1. CdAg2SiSeTe3 (#8), P1-ordered, unlike-pair fraction 50%: DFT (PBEsol) (remark: doubtful: the differences between the cells may be largely numerical noise or rounding) energy relative to the Cm order with 50% unlike pairs 0.108 meV/atom